Simulation summary

Compound; Space group; Case; Method; Remark; Result; observed
tetragonal Zr2Al3; P4/m; -; r2SCAN; -; "lattice parameter a 6.657 Å; c-axis lattice parameter 4.190 Å; density 4.712 g/cm3; mean nearest-neighbour (NN) spacing 2.852 Å; shortest interatomic distance 2.811 Å"; Zr2Al3 (Fdd2): density 4.7 g/cm³ (X-ray density)
GaAl2As3; Pmn21; (100) surface, 10.0 Å film; optB86b-vdW; -; E_vac − E_VBM 5.3 eV; -
monoclinic HfZr3Se4Te4; Cm; Sb substitutional on Te (Sb_Te) (site 4 of 4), 25% Sb-doped; LDA; -; mean density of states in a window of roughly ±0.4 eV centred on EF 0.365 states/eV per atom; -
V2AlN; P63/mmc; (11-20) surface, 7.1 Å film; AM05; -; mean density of states in a window of roughly ±0.2 eV centred on EF 0.804 states/eV per atom; -
Sr2YCu3O6; -; (101) slab, ca. 11 Å thick, in the ordered crystal's own setting, outermost Cu sites occupied by Zn; HSE12; -; theoretical E_gap 0.0 eV; -
triclinic Ag3Zn4Al4; P-1; (100) slab, 14.1-Å-thick slab; PBEsol; -; surface energy σ 1.1 J/m^2; -
tetragonal ZrPd2; I4/mmm; neutral Zr-site vacancy (V_Zr), 27-atom simulation cell; r2SCAN; -; mean density of states in a window of roughly ±0.4 eV centred on EF 0.572 states/eV per atom; -
trigonal YPdAs; P31m; Mg substitutional on As (Mg_As) (next to 3 Pd and 6 Y), 1-in-9 replacement; r2SCAN+D3(BJ); -; substitution energy 4.2 eV; -
tetragonal LaRhPdGa2; P4/nmm; (100) slab, 6.5-Å-thick slab; r2SCAN+SOC; -; mean density of states in a window of roughly ±0.2 eV centred on EF 0.668 states/eV per atom; -
tetragonal Zr2Sn; P4/nmm; -; HSE06; -; theoretical E_gap 0.0 eV; -
Ni2AuSn; I4/mmm; As substituting for Sn, 1 in 8; r2SCAN; -; substitution energy 0.5 eV; -
rhombohedral Zr4RhCu3; R-3m; Pt substitutional on Rh (Pt_Rh), 1-in-4 replacement; SOGGA; doubtful: it includes the strain energy of another functional's geometry; substitution energy -0.4 eV; -